Computed values

## monoclinic ordered SnS0.4Se1.6 (#12), two-dimensional crystal, 2 layers
PBEsol+D3 results
valence band maximum below the vacuum level: 6.10 eV